r2SCAN on HSE06 geometries gives the Nb(i) defect in diamond cubic Si (Fd-3m) (charge 0, spin 1/2, about C3v symmetry, nucleus: Si with 4 Si at 2.35 to 2.36 Å, 6.09 Å from the atom with the most spin, mean of 6 alike) (remark: sensitive to the k-mesh) a net spin on the atom (in its Voronoi cell) of 0.005 electrons.